Computed values

Within HSE06, Mg2CdHgZn2Te6 in #3 is found to have a minimum first-shell distance around Mg of 2.802 Å and a maximum first-shell Mg–neighbour separation r_max of 2.844 Å.
MgAgSe2O6 in #12 was studied in r2SCAN, where its minimum first-shell distance around Mg equals 2.021 Å and its maximum first-shell Mg–neighbour separation r_max equals 2.151 Å.
MgPbSn4Se6 in #10 was studied in r2SCAN, where its minimum first-shell distance around Mg equals 2.794 Å and its maximum first-shell Mg–neighbour separation r_max equals 2.872 Å.